First-principles data

Q: What does DFT-LDA give for the (10-10) surface of Hf2ZnC in P63/mmc (5.6 Å film)?
A: The WF is 3.43 eV.

Task: estimate the r2SCAN meta-GGA result for the (311) face of dimagnesium silicide in Fm-3m (5.7 Å thick film).
Answer: WF 4.35 eV

Task: estimate the SG4 result for the (100) face of TaNb2C3 in P4/nmm (4.7 Å thick film).
Answer: WF 3.96 eV

Task: estimate the GGA-PBEsol result for a (110) film of IrIn2 (about 9 Å thick, with Sn for the outermost In).
Answer: WF 4.53 eV

Task: estimate the BEEF-vdW result for the (10-10) face of Ca6Pd2Ge in P-62m (20.1 Å thick film).
Answer: WF 2.91 eV

Task: estimate the GGA-PBEsol result for the (10-10) face of Pt3Pd2Zn4 in P-3m1 (11.1 Å thick film).
Answer: WF 4.92 eV

Task: estimate the HSE06 hybrid DFT result for a slab model of the (100) surface of BaZnAl3 (around 13 angstroms thick, outermost zinc swapped out for cadmium).
Answer: WF 3.61 eV

Task: estimate the GGA-PBEsol result for a slab model of the (001) surface of Pd4Au5 (~12 Å thick ({100} of the parent cubic lattice)).
Answer: WF 5.28 eV

Task: estimate the HSE06 hybrid DFT result for the (001) surface of NiAu2 in C2/m (6.7 Å film) (remark: doubtful).
Answer: WF 4.66 eV

Q: What does GGA-PBEsol give for the (001) face of Zn3In in Cmcm (8.4 Å thick film)?
A: The WF is 4.39 eV.

Task: estimate the optB88-vdW result for the (100) face of BaInP in Pnma (7.6 Å thick film).
Answer: WF 3.01 eV

Q: What does GGA-PBEsol give for a slab model of the (010) surface of MoPt5 (thickness: approx. 12 Å)?
A: The WF is 5.32 eV.

Q: What does r2SCAN meta-GGA give for the (0001) face of C40 tantalum digermanide (9.0 Å thick film)?
A: The WF is 4.45 eV.

Q: What does GGA-PBEsol give for the (110) surface of Zr2TiNbN4 in P4mm (4.4 Å film)?
A: The WF is 2.84 eV.

Q: What does GGA-PBEsol give for the (10-10) face of Mg2Ga in P-62m (14.0 Å thick film)?
A: The WF is 3.48 eV.

Q: What does r2SCAN meta-GGA give for the (100) surface of MgCuZn2Se4 in I-42m (8.4 Å film)?
A: The WF is 3.81 eV.